Calculated properties

## amorphous SiO<sub>2</sub> with 4.1 OH/nm², band of the rock of SiH2 bonded to I and O (mixed with the skeletal bend at SiH2 bonded to I and O; twist of SiH2 bonded to I and O; one mode per cell) at the reacting site after the step O-H* + SiH2I2 → O-SiH2I* + HI, simulation cell of 1.5 nm²
r2SCAN+rVV10 results
remark: not checked against measurements; one small patch, and a learned potential made the glass; the product may have lower forms
per-cell infrared absorption intensity for light polarized normal to the surface: 3.7 km/mol